{"compound": "B4 ZnO", "system": "point defect C(Zn), charge +2, C relaxed off the site, no free-carrier scattering, 1e20 defects/cm³, averaged over directions", "method": "HSE06 (partly with r2SCAN force constants) + T-matrix and Boltzmann transport", "remark": "the same calculation in r2SCAN missed its lab check on dopants that give free carriers; the defect's scattering is probably a little low; rough, as an atom is too loosely held to be harmonic", "κL (300 K, defect IFC perturbation only) [W/(m K)]": 16.9}
{"compound": "non-crystalline Al2SiO5", "system": "one H2 molecule, at one cell's bottleneck, in a ring of 3 Al, 3 Si and 6 O atoms, centred 1.74 Å from the nearest atom of the undisturbed glass, closest contact H to O 2.06 Å", "method": "r2SCAN on r2SCAN+rVV10 geometries", "remark": "not checked against measurements; a learned potential made the glass", "activation energy for permeation, from the gas phase to the top of the easiest path through the glass [eV]": 0.98, "activation energy for diffusion, from the most stable site to the top of the easiest path through the glass [eV]": 0.93}